{"formula": "Cd3S2Se", "sg": "I-4m2", "xc": "PET-OMat-S (machine-learned potential)", "bulk elastic modulus [GPa]": 50}